Computed values

Task: estimate the r2SCAN+rVV10 result for RbS₂Se in P1.
Answer: average electron effective mass 0.89 m₀